DFT results

Formula; Space group; Functional; Hole effective mass mh* at 29° from the (001) normal [mₑ]; Effective hole mass parallel to b [mₑ]; Hole band mass in a direction inclined at 29° to [100] [mₑ]
monoclinic CuBr2; C2/m, No. 12; r2SCAN+rVV10; 1.1; 1.5; 18